TaAl6 (C2/m) / HSE06 / density of states within about 0.2 eV of the Fermi energy 0.361 states/eV per atom / polycrystalline shear modulus in the Voigt-Reuss-Hill approximation 36.53 GPa / E_VRH 97.96 GPa / Hill-averaged Poisson ratio 0.341 / polycrystalline longitudinal sound velocity 5.543 km s⁻¹ / transverse acoustic velocity vT in polycrystalline form 2.725 km s⁻¹
Ni3InSnS2 (R-3m), +1.5% biaxial strain in (0001), no Poisson relaxation / HISS / density of states within about 0.2 eV of the Fermi energy 0.280 states/eV per atom / strain energy per atom 3.978 meV/atom / mean biaxial stress (tension positive) 2.618 GPa
CaTcF6 (Fm-3m) / PBEsol (remark: doubtful: the average over energy may be far from the value at the Fermi level itself, and can even change the other way) / density of states within about 0.2 eV of the Fermi energy 1.877 states/eV per atom
Ta3Mo4 (I4mm) / r2SCAN / density of states within about 0.2 eV of the Fermi energy 0.544 states/eV per atom / relative energy E_rel (reference: I4/mmm structure) 49.33 meV/atom
ZrPtAl (P-62m), uniaxial ε_[1-100] = -3%, ε⊥ = 0 / rev-vdW-DF2 (remark: doubtful: the average over energy may be far from the value at the Fermi level itself, and can even change the other way) / density of states within about 0.2 eV of the Fermi energy 0.650 states/eV per atom
Hf6NiGa2 (P-62m) / PBEsol / density of states within about 0.2 eV of the Fermi energy 1.026 states/eV per atom
Hf3VCo4 (P4/mmm), +2% biaxial strain in the (001) plane, other dimensions held / r2SCAN / density of states within about 0.2 eV of the Fermi energy 0.409 states/eV per atom / degree of spin polarisation around EF 66.08 % / largest on-site spin moment 1.480 Bohr magnetons / strain energy per atom 13.15 meV/atom / mean biaxial stress (tension positive) 6.786 GPa
Zr5Zn2Al (I4/mmm) / HSE06 / density of states within about 0.2 eV of the Fermi energy 0.720 states/eV per atom / polycrystalline shear modulus in the Voigt-Reuss-Hill approximation 38.45 GPa / E_VRH 102.4 GPa / C11 149.0 GPa / C12 72.07 GPa / C13 89.90 GPa
Sn3C2Si3 (P3m1) / PBEsol / density of states within about 0.2 eV of the Fermi energy 0.323 states/eV per atom
Mg4PtPdGe2 (P-6m2) / LAK / density of states within about 0.2 eV of the Fermi energy 0.217 states/eV per atom
Ti6Bi2P (P-62m) / r2SCAN / density of states within about 0.2 eV of the Fermi energy 0.871 states/eV per atom
TiZnBi (I4/mmm) / vdW-DF-cx / density of states within about 0.2 eV of the Fermi energy 0.668 states/eV per atom
YNiCuZn (R3m) / optB88-vdW / density of states within about 0.2 eV of the Fermi energy 0.568 states/eV per atom / average Fermi velocity 5.123 10⁵ m/s
BaCu2Si (Pmmn) / BLYP / density of states within about 0.2 eV of the Fermi energy 0.360 states/eV per atom
Pt4Ag3Sn (I4/mmm), (110) biaxial strain, ε = -1.2% / r2SCAN (remark: doubtful: the k-mesh, or the interpolation on it, may be too coarse) / density of states within about 0.2 eV of the Fermi energy 0.324 states/eV per atom
HfPdNi2Si4 (Pm) / r2SCAN (remark: doubtful: it relaxed to a cell whose proportions differ from the given one's by over 8%) / density of states within about 0.2 eV of the Fermi energy 0.381 states/eV per atom
Sc2RuAu (Fm-3m), with the lattice vectors of Sc2RuPd / vdW-DF-C09 / density of states within about 0.2 eV of the Fermi energy 0.545 states/eV per atom / average Fermi velocity 5.914 10⁵ m/s / polycrystalline shear modulus in the Voigt-Reuss-Hill approximation 40.94 GPa / E_VRH 114.0 GPa / C11 199.7 GPa / C12 164.7 GPa
LaPtPb2Si (I4mm) / OFR2 / density of states within about 0.2 eV of the Fermi energy 0.294 states/eV per atom
CoPtNiSi3 (Pmm2), -3.6% [100] uniaxial strain / AM05 / density of states within about 0.2 eV of the Fermi energy 0.550 states/eV per atom
Ca5In (C2/m) / LDA (remark: doubtful) / density of states within about 0.2 eV of the Fermi energy 0.963 states/eV per atom
MoWGe4 (F222) / LDA / density of states within about 0.2 eV of the Fermi energy 0.435 states/eV per atom
Ba2PtIrSb2 (P-6m2) / optB86b-vdW+SOC / density of states within about 0.2 eV of the Fermi energy 0.858 states/eV per atom
Mn2C (Pnnm) / WC / density of states within about 0.2 eV of the Fermi energy 1.242 states/eV per atom / degree of spin polarisation around EF 40.39 % / largest on-site spin moment 1.414 Bohr magnetons / magnetocrystalline anisotropy K per atom (K > 0 for an easy axis) -0.094 meV/atom / magnetocrystalline anisotropy energy density (positive for an easy axis) -1.609 MJ/m³ / element-resolved orbital moment for the most magnetic element 0.015 Bohr magnetons
WNiGa (Cmmm) / LDA (remark: doubtful: the average over energy may be far from the value at the Fermi level itself, and can even change the other way) / density of states within about 0.2 eV of the Fermi energy 0.620 states/eV per atom
Ta2W3N5 (Amm2), (001) biaxial strain, ε = +2% / v2-sregTM / density of states within about 0.2 eV of the Fermi energy 0.432 states/eV per atom
rutile-type WO2, P = 4.5 GPa / PBEsol / density of states within about 0.2 eV of the Fermi energy 0.281 states/eV per atom
FeSi (P21/c), +0.8% [100] uniaxial strain / r2SCAN / density of states within about 0.2 eV of the Fermi energy 0.507 states/eV per atom / degree of spin polarisation around EF -81.47 % / largest on-site spin moment 1.120 Bohr magnetons / strain energy per atom 0.823 meV/atom / axial stress under uniaxial loading (tensile positive) 2.993 GPa
Fe4Ni2InGa (P-4m2) / PBEsol / density of states within about 0.2 eV of the Fermi energy 0.582 states/eV per atom / degree of spin polarisation around EF -17.25 % / largest on-site spin moment 2.658 Bohr magnetons
AuGaSe2 (C2/m), with the lattice vectors of AuAlSe2 / LDA / density of states within about 0.2 eV of the Fermi energy 0.082 states/eV per atom
Ti6PtAl2 (P-62m) / PBEsol / density of states within about 0.2 eV of the Fermi energy 1.027 states/eV per atom
VSnPtS6 (Cm) / OFR2 / density of states within about 0.2 eV of the Fermi energy 0.268 states/eV per atom / degree of spin polarisation around EF 78.59 % / largest on-site spin moment 1.112 Bohr magnetons
NbIr2 (P6/mmm) / LDA / density of states within about 0.2 eV of the Fermi energy 1.058 states/eV per atom / average Fermi velocity 4.885 10⁵ m/s